Ag3As (Pmm2), biaxially strained by +2% in the (001) plane
functional: r2SCAN
DOS within ~0.2 eV of E_F: 0.302 states/eV per atom
⟨v_F⟩: 7.341 10⁵ m/s
total energy per atom referenced to zero strain: 3.960 meV atom⁻¹
half-trace of the in-plane stress tensor (compression negative): 1.735 GPa

ordered Sn1.5Ge0.5C (P3m1)
functional: r2SCAN
mean atomic volume: 21 A^3/atom

CuAu-ordered InGaSb2 (P-4m2)
functional: PBEsol
remark: doubtful
C44: 31.38 GPa
Poisson's ratio (Voigt–Reuss–Hill average): 0.293
Vickers hardness (empirical model): 3.481 GPa
longitudinal sound velocity v_l (polycrystalline): 3.727 km s⁻¹
isotropic aggregate V_S: 2.017 km s⁻¹
θ_D^el: 212.5 K

ordered ZnS0.5Se0.5 (P3m1), under uniaxial strain of +1% in the [11-20] direction
functional: SevenNet-0 (machine-learned potential)
mean atomic volume: 22 A^3/atom

MnFe2Ni9 (P4/mmm), +3% biaxial strain in the (110) plane
functional: PBEsol
DOS within ~0.4 eV of E_F: 0.826 states/eV per atom
spin polarization near E_F: -39.89 %
maximum site-projected spin moment: 3.188 μ_B
total energy per atom referenced to zero strain: 24.03 meV atom⁻¹
half-trace of the in-plane stress tensor (compression negative): 11.95 GPa

BeTe (Fm-3m)
functional: PBE
mean atomic volume: 19 A^3/atom

ordered CdSe0.5Te0.5 (P3m1)
functional: LDA
G_VRH: 13.75 GPa
modulus of elasticity (Hill average): 37.98 GPa
relative total energy (P-4m2 phase taken as zero): 6.37 meV atom⁻¹

Zn3SeTe2 (I-4m2)
functional: SevenNet-0 (machine-learned potential)
K_0: 46 GPa